amorphous mixed oxide of indium, gallium and zinc in the atomic proportions 3:2:1, Ga atom (bonded to 5 O; 3.10 Å from the defect) at an O vacancy holding two H (charge 0; as two H on metals; the missing O was bonded to 1 In, 1 Ga and 1 Zn; nearest metals Ga at 1.8 Å, Zn at 1.9 Å, In at 2.2 Å, Ga at 3.2 Å and Ga at 3.5 Å) by HSE06 on r²SCAN geometries (remark: such values missed their lab check; a learned potential made the glass; the sign means little, as η is near 1) → quadrupole coupling C_Q of ⁷¹Ga 25.2 MHz
amorphous mixed oxide of indium, gallium and zinc in the atomic proportions 1:4:1, Ga atom (bonded to 4 O at 1.85 to 1.93 Å), quenched structure 8, no defects by HSE06 on r²SCAN geometries (remark: such values missed their lab check; a learned potential made the glass) → quadrupole coupling C_Q of ⁷¹Ga 14.6 MHz
amorphous mixed oxide of indium, gallium and zinc in the atomic proportions 2:1:3, Ga atom (bonded to 4 O at 1.82 to 1.90 Å), quenched structure 6, no defects by HSE06 on r²SCAN geometries (remark: such values missed their lab check; a learned potential made the glass) → quadrupole coupling C_Q of ⁷¹Ga 21.2 MHz
amorphous oxide of In and Ga in the atomic ratio 1:5, Ga atom (neighbours O at 1.79, 1.85, 1.86 and 1.96 Å; nearest metal Ga at 2.90 Å; 1.8 Å from the defect) at an O vacancy (charge +2; the missing O was bonded to 3 Ga; nearest metals Ga at 1.8 Å, Ga at 2.0 Å, Ga at 2.3 Å, Ga at 2.5 Å and Ga at 3.2 Å) by LAK on r²SCAN geometries (remark: such values missed their lab check; a learned potential made the glass; includes a lasting rearrangement of the glass) → quadrupole coupling C_Q of ⁷¹Ga -24.5 MHz, field-gradient asymmetry η 0.62